ionizing collision of an electron with a free MoSCl₂ molecule producing MoCl₂ + S⁺ + 2e | B2GP-PLYP-D3(BJ)//ωB97X-D3(BJ) (remark: not checked against measurements; spin-contaminated) | thermochemical reaction threshold ΔE(0 K): 15.03 eV
Al1 Pt1 in P2₁3, antisite platinum on the aluminum sublattice | RPBE + defect scattering theory (remark: not checked against measurements; only the initial slope, as a whole at.% may add far less; may not be converged with the cell's size; spin-orbit coupling would change it) | specific residual resistivity (dilute limit): 68.2 μΩ cm per at.%
Pca21-phase Hf₀.₅Zr₀.₅O₂ doped with 3.12% Y and 3.12% Sc (cation-site basis) and containing 1.56% compensating O vacancies (O-site basis), unstressed, one Hf₁₅Zr₁₅YScO₆₃ SQS, uniform polarization inversion, polar → tetragonal → reversed polar | DFT-LDA (remark: the same calculation in r2SCAN+rVV10 missed its lab check; real films switch at far lower fields) | forward-switching intrinsic Ec, from the steepest gradient of the energy–polarization path: 10.5 MV/cm | backward-switching intrinsic Ec, from the steepest gradient of the energy–polarization path: 10.1 MV/cm
an O vacancy holding two H in amorphous In-Zn oxide (In:Zn = 5:1), mean over sites | HISS (remark: a learned potential made the glass; not checked against measurements; a larger cell would probably lower r2SCAN's barrier at some sites) | minimum activation barrier for one-step conversion of two M–H bonds to one M–H bond and one O–H bond at charge 0: 1.30 eV
germanium (111), monolayer hydrogen-terminated (one H per top Ge atom), after 7.2 H per nm² are replaced by iodine, removal of one surface atom as GeI2(g), periodic surface cell, 1.25 nm² in area | r²SCAN+rVV10 (remark: not checked against measurements; an upper bound) | removal energy at the easiest site found, with any ligands taken from the surface: 3.60 eV
monoclinic (P21/c) HfO2 with Sc on 12.5% of the cation sites and Ta on 12.5% of the cation sites, stress-free, one quasi-random Hf24Sc4Ta4O64 cell | GGA-PBEsol (remark: not checked against measurements) | tr(ε∞)/3: 5.10
amorphous InGaZnO₄, In atom (bonded to 6 O; 3.66 Å from the defect) at an O vacancy holding one H (charge +1; as H on metal; the missing O was bonded to 1 In, 2 Ga and 1 Zn; nearest metals Ga at 1.8 Å, Zn at 2.1 Å, In at 2.3 Å, Ga at 2.3 Å and Ga at 3.4 Å) | LAK on r²SCAN geometries (remark: such values missed their lab check, which had only other elements; a learned potential made the glass) | nuclear quadrupole interaction constant C_Q(¹¹⁵In): 202 MHz
gaseous Zn(OAc)2, name: bis(acetato)zinc | binary-encounter-Bethe (BEB) theory on Hartree-Fock orbitals with an ωB97M-V threshold (remark: not checked against measurements) | total electron-impact ionization cross section at 12 eV: 0.337 Å² | total electron-impact ionization cross section at 15 eV: 1.30 Å² | total electron-impact ionization cross section at 20 eV: 4.01 Å² | total electron-impact ionization cross section at 30 eV: 9.05 Å² | total electron-impact ionization cross section at 50 eV: 14.1 Å² | total electron-impact ionization cross section at 70 eV: 15.9 Å²